Calculated properties

Task: estimate the rev-vdW-DF2 result for the band of the Si-O stretch of OH bonded to Hf and Si (one mode per cell) at the reacting site after the step O-H* + HfBr4 → O-HfBr3* + HBr on α-cristobalite SiO2(101) slab bearing 4.9 single silanols (≡Si-OH) per square nanometer of surface (1.6 nm² cell) (remark: such values missed their lab check in r2SCAN+rVV10; the product may have lower forms; less sure, as it couples to atoms that were held).
Answer: harmonic vibrational wavenumber ν̃ 795 1/cm